1. orthorhombic In2AlGaAs3Sb (#38), Amm2 order with 50% unlike pairs: AM05 (remark: doubtful: it includes the strain energy of another functional's geometry) formation energy -0.2 eV/atom
2. In3Te2S (I4/mmm): PBEsol formation energy -0.3 eV/atom
3. trigonal Pd2AlSi2 (#164): MACE-MPA-0 (machine-learned potential) formation energy -0.4 eV/atom
4. orthorhombic PbGeO2 (#36): PBEsol formation energy -1.1 eV/atom
5. cubic RuCoAl2 (#225): PBEsol (remark: doubtful: it includes the strain energy of another functional's geometry) formation energy -0.6 eV/atom
6. tetragonal MgLuIn3Zn3 (#115): PBEsol formation energy -0.2 eV/atom
7. tetragonal copper aluminum dioxide (#122): SevenNet-l3i5 (machine-learned potential) formation energy -1.9 eV/atom
8. triclinic Mg5Zn3Se6Te2 (#1), P1 order with 50% unlike pairs: LDA formation energy -0.9 eV/atom
9. monoclinic GaB2N2P (#8): PET-OMat-S (machine-learned potential) formation energy -0.4 eV/atom
10. cubic Zn6WO8 (#225): r2SCAN formation energy -1.5 eV/atom
11. tetragonal Pd2NBr (#77): optB88-vdW (remark: doubtful: it includes the strain energy of another functional's geometry) formation energy 0.3 eV/atom
12. tetragonal SnZnS2 (#115): PBEsol formation energy -0.4 eV/atom
13. Sn4S5Se3 (Cm), Cm order with 50% unlike pairs: LDA (remark: doubtful: it includes the strain energy of another functional's geometry) formation energy -0.4 eV/atom
14. TaW3 (Fm-3m): TPSS (remark: doubtful: it includes the strain energy of another functional's geometry) formation energy -0.1 eV/atom
15. Hf3ZrS6Se2 (Cm): PBE+D3(BJ) formation energy -1.6 eV/atom
16. tetragonal RuNiGeSi (#99): PBE (remark: doubtful: it includes the strain energy of another functional's geometry) formation energy -0.3 eV/atom